DFT results

Task: estimate the LAK ΔSCF on r²SCAN geometries result for a Zn atom (neighbours O at 1.81, 1.86 and 2.03 Å; nearest metal In at 3.13 Å; 2.93 Å from the defect) at an O vacancy (charge +2; the missing O was bonded to 2 In, 1 Ga and 1 Zn; nearest metals Ga at 2.1 Å, In at 2.2 Å, In at 2.7 Å, Zn at 2.9 Å and Ga at 3.1 Å) in reduced-density amorphous InGaZnO₄ (ρ = 4.75 g cm⁻³) (remark: not checked against measurements; a learned potential made the glass; includes a lasting rearrangement of the glass; without the cell's charged background, about 0.2 eV higher per unit of positive charge).
Answer: XPS chemical shift ΔE_b of the Zn 2p level relative to its mean in the defect-free film 0.86 eV